PdH (Pbam, orthorhombic) / DFT-r2SCAN / calculated band gap 0.00 eV; vs experimental value: PdH (Fm-3m): band gap 0 eV (a metal, no gap)